First-principles data

electron-impact cracking of HfCl3Br gas to HfCl3⁺ + Br + 2e⁻; B2GP-PLYP-D3(BJ)//ωB97X-D3(BJ) (remark: not checked against measurements); thermodynamic threshold energy at 0 K: 12.36 eV
gas-phase dissociative electron attachment e⁻ + InH(OMe)2 → InH(OMe)⁻ + OCH3; ωB97M-V//ωB97X-D3(BJ) (remark: not checked against measurements); thermodynamic threshold energy at 0 K: 1.25 eV
pristine AlN(10-10) after adsorption of 1.1 HF/nm², reaction HF(g) → HF(surface, split or whole), 0.93 nm² supercell; (RPA+rSE)@PBEsol//r2SCAN+rVV10 (remark: not checked against measurements); mean reaction energy between zero coverage and this coverage: -3.55 eV
HfN (Fm-3m), random distribution of Mo on the Hf sublattice, concentration 6% on the hafnium sublattice, 2.9 per 100 sites overall; PBEsol; ρ_calc: 13.9 g/cm³; volume dilatation referred to a perfect lattice of as many sites (uncertain by no less than 0.5 percentage points): -0.6 %
a-InGaZnO (In:Ga:Zn = 2:1:1), In atom (bonded to 6 O at 2.11 to 2.46 Å), sample 7, generated by quenching, no defect introduced; r2SCAN (remark: such values missed their lab check, which had only other elements; a learned potential made the glass); ¹¹⁵In NMR quadrupolar coupling parameter C_Q: 169 MHz; η (EFG): 0.27
GaEt3 adsorbed on bare bixbyite Y2O3(111), molecularly adsorbed at 0.52 per nm²; ωB97M-V//r2SCAN+rVV10 (remark: not checked against measurements); Ead (negative values indicate attraction to the surface): -2.55 eV
CH2CO(ads) → CH2C(ads) + O(ads) on the W(110) surface; harmonic transition-state theory on RPBE//rev-vdW-DF2; log10(kf/s⁻¹) at 200 °C: 10.2; log10(kf/s⁻¹) at 300 °C: 10.8; log10(kf/s⁻¹) at 400 °C: 11.3; common logarithm of the rate constant of the back reaction in s⁻¹ per site, at 300 °C and unit coverages: -3.5; log10 of the reactive sticking probability at 300 °C: 0.0
interstitial H in a stack of monoclinic HfO2(001) between Ti3AlC(001) electrodes, 1.8 Å from the electrode's outer plane at interface 1, 7.5×10¹³ per cm²; LAK (remark: one site in one model); Bader charge transfer from defect to electrode, in electrons gained by the electrode: -0.52; Bader charge on H: -0.69 e
filled skutterudite LaOs4P12 (Im-3), r2SCAN-optimized geometry; r2SCAN + Boltzmann transport with a constant mean free path (remark: this method missed its lab check); ordinary low-field Hall coefficient RH at 295 K (negative for electrons): 8.98 ×10⁻¹⁰ m³/C
the Si adatom on Si-terminated C54 TiSi2(111), top atoms shifted to the lowest form found in the cut's own cell, with a the shortest axis and c the longest; r2SCAN (remark: not checked against measurements; a lower path may exist; the path runs obliquely to this direction); Vineyard attempt frequency along [-110]: 3.7 THz; magnitude of the imaginary phonon frequency at the diffusion saddle point, along [-110]: 3.6 THz
Ti-doped wurtzite GaN with Ti on 18.8% of cation sites and charge-compensating vacancies on 6.25% of cation sites, σ = 0, single SQS configuration, Ga36Ti9N48; r2SCAN (remark: not checked against measurements); static dielectric constant perpendicular to c at fixed strain: 10.62; static k value along c at fixed strain: 12.70
hydroxylated monoclinic ZrO2 (-111) surface with a bridging OH density of 4.5 nm⁻², reaction Ru(tmm)(CO)3 → Ru(tmm)(CO)2* + CO (Ru(tmm)(CO)3 = tricarbonyl(trimethylenemethane)ruthenium) at a full inhibitor layer of acetylacetone (enol) (bound by Hacac + OH* → C5H7O2* + H2O; 3.0 per nm²), less one molecule per cell,, 1.33 nm² surface unit cell, gas-phase pressure of 10 Pa; transition-state theory on r2SCAN+rVV10 (remark: not checked against measurements; a spectator ligand has slipped on or left its metal; the reference layer relaxed to a lower form; with estimated vibrations); log₁₀ of the net reaction rate per surface site (s⁻¹) at 150 °C, side reactions ignored: -17.4; log₁₀ of the net reaction rate per surface site (s⁻¹) at 250 °C, side reactions ignored: -14.2; log₁₀ of the net reaction rate per surface site (s⁻¹) at 350 °C, side reactions ignored: -12.0
gas-phase EI fragmentation pathway AsH(OH) + e⁻ → [AsH]⁺ + OH + 2e⁻; B2GP-PLYP-D3(BJ)//ωB97X-D3(BJ) (remark: not checked against measurements); thermodynamic threshold energy at 0 K: 12.73 eV
Ir5 cluster adsorbed on clean alpha-Al2O3(0001), unreacted on the surface; r2SCAN+rVV10 (remark: this method missed its lab check; the program warned about an electronic state; the flat form isn't level); energy of the heaped or upright form less the flat-lying form: -0.21 eV
amorphous InGaZnO4 (a-InGaZnO4), O atom (bonded to 2 Ga and 1 Zn; 3.84 Å from the defect) at an O vacancy holding one H (charge -1; as H on metal; the missing O was bonded to 3 In and 1 Ga; nearest metals In at 1.6 Å, In at 1.8 Å, In at 2.2 Å, Zn at 3.5 Å and Ga at 3.6 Å); r2SCAN (remark: such values missed their lab check; a learned potential made the glass; metals trap two of the electrons, and in HSE06 such forms are almost never as stable as charge +1); NQCC C_Q for ¹⁷O: 6.02 MHz; η (EFG): 0.03
aqueous reaction Si(NHSiH3)F2-NHSiH3 + HF2⁻ (Si–N scission, SiN_x cluster model), explicit solvation by 3 further H2O, 1 mol dm⁻³ etchant, associative mechanism as an alternative to the lowest route found; ωB97M-V/C-PCM//B3LYP-D4 (remark: this method missed its lab check; ωB97M-V's Si-N barriers are far below those from measured etch rates); ΔG‡ at 25 °C (maximum rise in G from the reactants or any prior minimum): 35.7 kJ/mol
Al(111) with 3.6 F per nm² on its terrace, etch step *AlF2 + *F → AlF3(g) (the Al is an adatom, and takes F from the terrace), 1.10 nm² cell; rev-vdW-DF2//r2SCAN+rVV10 (remark: not checked against measurements); reaction energy to the separated products: 0.59 eV; reaction energy with the products still adsorbed: -0.45 eV; desorption energy of the product molecule: 1.04 eV; ΔEr to the lowest-energy adsorbed product found: -0.82 eV; E_des (from the most stable adsorbed form found): 1.41 eV
low quartz (SiO2), O interstitial paired with a substitutional Sn impurity at the Si site, charge +2, spin 1, about C1 symmetry, nucleus: O with 2 Si at 1.61 to 1.62 Å, 2.82 Å from the atom with the most spin; HSE06; principal component of A(¹⁷O) with the smallest absolute value: 0.17 MHz; intermediate-magnitude principal value of the ¹⁷O hyperfine tensor: 0.24 MHz; largest-magnitude principal value of the ¹⁷O hyperfine tensor: -3.54 MHz; core-polarization contribution to the ¹⁷O isotropic hyperfine coupling constant: 0.77 MHz
the gas-phase dissociative electron attachment e⁻ + BMe3(NH3) → BMe2(NH3)⁻ (as loosely held pieces) + CH3; CCSD(T)//ωB97X-D3(BJ) (remark: not checked against measurements); thermodynamic threshold energy at 0 K: 4.53 eV
SiC (P63mc), S substituting for C at the (0001) single Shockley-type stacking fault, (3,1) in Zhdanov notation,, polytype 4H, Zhdanov numbers along the outward normal of the Si face, net charge 0; HSE06 on r2SCAN geometries (VASP) (remark: not checked against measurements; a lower structure may be missing); segregation energy at the site closest to the fault plane (relative to the bulk hexagonal site, negative if bound): -0.030 eV; E_seg (lowest-energy site near the SF vs. bulk h site, negative = bound): -0.381 eV
the reaction CH3C(CH2)NH2* → CH3C(CH2)NH* + H* on Ni/Si-terminated NiSi(111); RPBE//rev-vdW-DF2; forward activation barrier from the adsorbed reactant: 1.29 eV; apparent activation barrier, referenced to the gas-phase reactant: 0.11 eV
Si0.5Ge0.5(100)-(2×1) with its dimer atoms each bearing one Cl, etch step (*Ge)(*GeCl)(*Si)SiCl + HCl(g) → (*Ge)(*Si)SiCl2 + *GeHCl (HCl breaking the Si-Ge dimer bond), 1.22 nm² supercell; r2SCAN+rVV10 (remark: one random arrangement of the alloy); new Si–Cl bond length in the product: 2.05 Å; new Ge–H bond length in the product: 1.57 Å
aqueous cleavage of the Si-O bond of SiH2(OSiH3)-OSiH3 (a cluster model of hydrogen silsesquioxane) by acid hydrolysis with H3O⁺, 1 M etchant, 3 more waters treated explicitly, associative channel; B3LYP-D4/C-PCM (remark: this method missed its lab check; probably too high, as the hydronium must stay beside the bond); G(top) − G(bottom) at 25 °C for the two points that set the ωB97M-V barrier: 88.9 kJ/mol
Pt in place of one Cu atom 5.4 Å below the Cu(100) surface; rev-vdW-DF2 (remark: this method missed its lab check on pure metals); energy to replace one copper atom with platinum using the elemental solids as reservoirs: -0.56 eV